O interstitial at the asymmetric Σ23 (5 -14 3)/(-5 -13 6) grain boundary in bcc Mo (40.5° misorientation), MLIP stability rank 27/86 (rank 1 most stable), solute coverage 0.66 atoms/nm² / DFT-r2SCAN (remark: not checked against measurements) / E_seg relative to the most stable site in bulk Mo (negative if bound): -2.01 eV